Simulation summary

When Er3Ni2Ga4 (space group P-6) is calculated with r2SCAN, the formation energy from the elements is -0.71 eV per atom.

When CsAsOF4 (space group P2_1/c) is calculated with r2SCAN+rVV10, the formation energy from the elements is -2.50 eV per atom.